Calculated properties

Formula; Space group; Case; Theory; Theoretical band gap Eg [eV]
ZrIr2SiGe; I4mm, no. 107; under uniaxial strain of -1.5% in the [001] direction; DFT (r2SCAN); 0.00
MnV5B8; C2; -1.5% biaxial strain in the (100) plane, other dimensions held; DFT (PBEsol); 0.00